DFT results

RPBE predicts that Al at the [1-100](11-21) STGB in hcp Ru (tilt axis [1-100], boundary plane (11-21)) (A = 0.84 nm² per solute) (remark: only its sign in r2SCAN was checked against measurements) has a Rice-Wang strengthening energy per solute atom (positive = strengthening, negative = embrittling), solute in its most stable site on either fracture surface of -0.68 eV.
r2SCAN+rVV10 gives free-standing 1T-ZrS2 monolayer with N at the S site an equilibrium charge state at midgap of -1 e.
HSE06 gives Sn incorporated on the Ga sublattice complexed with interstitial O in monoclinic InGaZnO4 [No. 10] (Ga and Zn ordered in rows, charge 0, spin 1/2, about C1 symmetry, nucleus: In with 7 O at 2.17 to 2.38 Å, 2.38 Å from the atom with the most spin) (remark: this charge is never the stable one) a quadrupolar coupling constant CQ of ¹¹⁵In of 186 MHz, an EFG asymmetry parameter η of 0.60, a spin density integrated over the atom's Voronoi cell of -0.004 electrons, a s-projected spin magnetization within the atom's PAW sphere of -0.003 electrons, an integrated p spin density inside the atomic PAW sphere of -0.003 electrons and a d-orbital spin population in the atom's PAW sphere of 0.001 electrons.
ωB97M-V/SMD//B3LYP-D4 predicts that the aqueous reaction HF + Si(GeH3)(SiH3)2(SiH2OH) → SiH2F(OH) + SiH(GeH3)(SiH3)2 (undissociated molecules at 1 mol/L in pure water, no explicit solvent) (remark: checked against only a few measurements; the continuum hydrates HF too weakly) has a free energy of reaction ΔGr (T = 25 °C) of -137.3 kJ mol⁻¹ and an electronic reaction energy of -127.2 kJ mol⁻¹.